DFT results

DFT (r2SCAN) predicts that tetragonal Sn2CGe (space group P-4m2, No. 115) (at 1.5 GPa) has a ΔV/V0 of -1.779 %.
SevenNet-0 (machine-learned potential) gives Na2AgSbO4 (space group P-6m2) an elastic stiffness c11 of 21.86 GPa, an elastic stiffness c12 of 180.4 GPa, an elastic stiffness c13 of 17.39 GPa, an elastic stiffness c33 of 47.60 GPa and an elastic stiffness c44 of 4.20 GPa.